PET-OMat-S (machine-learned potential) gives orthorhombic TiZr5N6 (Pmmm) a bulk modulus of 238 GPa.